First-principles data

Within r²SCAN+rVV10, the Co(Ru) defect in TaRuCu2 (I4/mmm) (substituted fraction x = 1/9) is found to have a density of states within about 0.4 eV of the Fermi level of 0.363 states/eV per atom.

Hf3ZrZn2In5 (Pm) was studied in r²SCAN+SOC, where its formation energy equals -0.29 eV/atom.

The (001) surface of MnAu6Ag2 (C2/m) (16.4 Å film) was studied in r²SCAN, where its density of states within about 0.2 eV of the Fermi level equals 0.318 states/eV per atom, its spin polarisation near the Fermi level equals -13.11 % and its largest spin moment on one atom equals 4.432 μB.

Within BEEF-vdW, a neutral Nb vacancy in Ta5NbC6 (P-3m1) (48-atom cell) is found to have a density of states within about 0.4 eV of the Fermi level of 0.305 states/eV per atom.